[HISS] NbCoNi (space group Cmcm): average DOS within approximately ±0.2 eV of the Fermi level = 0.371 states/eV per atom, Hill-averaged shear modulus G_H = 97.58 GPa, Young's modulus (Voigt–Reuss–Hill average) = 259.1 GPa, Poisson's ratio from the Hill-averaged bulk and shear moduli = 0.327, longitudinal sound velocity v_l (polycrystalline) = 6.388 km s⁻¹, transverse wave speed c_T in a polycrystalline solid = 3.236 km s⁻¹
[PBEsol+SOC] UCo4Sn (space group F-43m): average DOS within approximately ±0.2 eV of the Fermi level = 1.224 states/eV per atom
[mBEEF] PtCu3Al6 (space group P3m1): average DOS within approximately ±0.2 eV of the Fermi level = 0.278 states/eV per atom
[vdW-DF-C09] Li4RhAg3 (space group R-3m): average DOS within approximately ±0.2 eV of the Fermi level = 0.288 states/eV per atom
[PBEsol] Os2B3 (space group P63/mmc): average DOS within approximately ±0.2 eV of the Fermi level = 0.181 states/eV per atom, Hill-averaged shear modulus G_H = 209.8 GPa, Young's modulus (Voigt–Reuss–Hill average) = 526.2 GPa, C11 = 549.9 GPa, C12 = 215.8 GPa, C33 = 897.1 GPa
[r²SCAN] Y2Cu2In (space group P4/mbm): average DOS within approximately ±0.2 eV of the Fermi level = 0.746 states/eV per atom
[LDA (VWN)] La3PdNi2 (space group P4/mmm): average DOS within approximately ±0.2 eV of the Fermi level = 0.923 states/eV per atom
[PBEsol+SOC] PtCu6 (space group R-3): average DOS within approximately ±0.2 eV of the Fermi level = 0.319 states/eV per atom
[PBEsol] CoNi2Ga (space group P4/mmm): average DOS within approximately ±0.2 eV of the Fermi level = 1.085 states/eV per atom, average band velocity magnitude at E_F = 2.086 10⁵ m/s, electron spin polarization in an energy window around E_F = -68.20 %, Hill-averaged shear modulus G_H = 75.77 GPa, Young's modulus (Voigt–Reuss–Hill average) = 202.4 GPa, C11 = 240.5 GPa
[rev-vdW-DF2] WZrTe4 (space group Cmm2): average DOS within approximately ±0.2 eV of the Fermi level = 0.611 states/eV per atom
[r²SCAN] TiNbNi2Zn2 (space group P-3m1), +1.5% biaxial strain in the (0001) plane, other dimensions held: average DOS within approximately ±0.2 eV of the Fermi level = 0.481 states/eV per atom, energy relative to the unstrained structure = 6.861 meV per atom, ⟨σ_∥⟩ (tension positive) = 5.797 GPa
[OFR2] A15 Ta3Au, -3% (111) biaxial strain, out-of-plane dimension fixed: average DOS within approximately ±0.2 eV of the Fermi level = 1.377 states/eV per atom
[HSE06+D3(BJ)] TiSnTaS6 (space group R3): average DOS within approximately ±0.2 eV of the Fermi level = 0.147 states/eV per atom
[MS-PBEl] FePt2Ga (space group P4/mmm): average DOS within approximately ±0.2 eV of the Fermi level = 0.352 states/eV per atom, average band velocity magnitude at E_F = 3.274 10⁵ m/s, electron spin polarization in an energy window around E_F = -55.93 %, largest local spin magnetic moment μ_spin = 2.885 μ_B
[PBEsol] In4AlPBi4 (space group Imm2), at the lattice parameters of In4AlPSb4: average DOS within approximately ±0.2 eV of the Fermi level = 0.085 states/eV per atom
[PBEsol] Sc3RuIr2Al3 (space group P-62m) (remark: doubtful): average DOS within approximately ±0.2 eV of the Fermi level = 0.774 states/eV per atom
[r²SCAN] Hf (space group R-3m): average DOS within approximately ±0.2 eV of the Fermi level = 0.916 states/eV per atom, average band velocity magnitude at E_F = 3.976 10⁵ m/s
[PBEsol] RbNaLiNiO2 (space group I-4m2), at the lattice parameters of KNaLiNiO2: average DOS within approximately ±0.2 eV of the Fermi level = 0.753 states/eV per atom, electron spin polarization in an energy window around E_F = -100 %, largest local spin magnetic moment μ_spin = 0.732 μ_B
[PBEsol+SOC] La2NiCuSi4 (space group Amm2): average DOS within approximately ±0.2 eV of the Fermi level = 0.298 states/eV per atom
[optB88-vdW] PbZnTe2 (space group R-3m), pressurized to 1.5 GPa: average DOS within approximately ±0.2 eV of the Fermi level = 0.208 states/eV per atom, average band velocity magnitude at E_F = 5.664 10⁵ m/s
[OFR2] CoNi2InSb (space group P-6m2): average DOS within approximately ±0.2 eV of the Fermi level = 0.890 states/eV per atom
[r2SCAN+rVV10] Ru3GaC (space group Pm-3m): average DOS within approximately ±0.2 eV of the Fermi level = 0.874 states/eV per atom
[SG4] Hf2RuPt3Si4 (space group P-4m2), pressurized to 15 GPa: average DOS within approximately ±0.2 eV of the Fermi level = 0.318 states/eV per atom
[MS0] TiRuNi3Al3 (space group Amm2), +0.8% axial strain in the [100] direction: average DOS within approximately ±0.2 eV of the Fermi level = 0.602 states/eV per atom
[r²SCAN] DyZnSi (space group P-6m2): average DOS within approximately ±0.2 eV of the Fermi level = 1.542 states/eV per atom, average band velocity magnitude at E_F = 1.583 10⁵ m/s, electron spin polarization in an energy window around E_F = -76.46 %, largest local spin magnetic moment μ_spin = 4.942 μ_B
[r²SCAN] Hf2Ge (space group I4/mcm): average DOS within approximately ±0.2 eV of the Fermi level = 0.367 states/eV per atom
[LDA] β-zirconium (space group Im-3m): average DOS within approximately ±0.2 eV of the Fermi level = 1.836 states/eV per atom, average band velocity magnitude at E_F = 4.030 10⁵ m/s
[LDA] U2Ta (space group P6/mmm): average DOS within approximately ±0.2 eV of the Fermi level = 1.502 states/eV per atom, average band velocity magnitude at E_F = 2.121 10⁵ m/s
[rMS-RPBEl] CaCu6Si2 (space group P4/mmm): average DOS within approximately ±0.2 eV of the Fermi level = 0.281 states/eV per atom
[MS-B86bl] V2CrTi (space group P4/mmm): average DOS within approximately ±0.2 eV of the Fermi level = 1.662 states/eV per atom, average band velocity magnitude at E_F = 3.414 10⁵ m/s
[PBEsol] IrAg7 (space group Fm-3m), at the lattice parameters of IrPd7: average DOS within approximately ±0.2 eV of the Fermi level = 0.398 states/eV per atom, Hill-averaged shear modulus G_H = 62.73 GPa, Young's modulus (Voigt–Reuss–Hill average) = 174.2 GPa, C11 = 299.0 GPa, C12 = 239.6 GPa, C44 = 102.9 GPa
[PBEsol] Sc3VRu4 (space group R-3m), under biaxial strain of +1.5% in the (0001) plane: average DOS within approximately ±0.2 eV of the Fermi level = 0.584 states/eV per atom, energy relative to the unstrained structure = 5.457 meV per atom, ⟨σ_∥⟩ (tension positive) = 3.942 GPa